DFT (LDA) gives Ge6 Nb1 Ta2 in C222, No. 21 (remark: doubtful: it includes the strain energy of another functional's geometry) a ΔE$_{f}$ of -0.34 eV atom⁻¹.
DFT-PBE gives As2 Ir1 La1 Ni1 in P4/nmm, No. 129 a ΔE$_{f}$ of -0.83 eV atom⁻¹.
DFT-PBE predicts that Ir1 Pt1 Si2 in P2$_{1}$/m, No. 11 has a ΔE$_{f}$ of -0.73 eV atom⁻¹.
In the lab, Cl4 Zr1 (P2/c) shows a formation enthalpy of -231.9 kcal/mol (298 K). DFT (LDA) gives Cl4 Zr1 in P2/c, No. 13 a ΔE$_{f}$ of -2.07 eV atom⁻¹.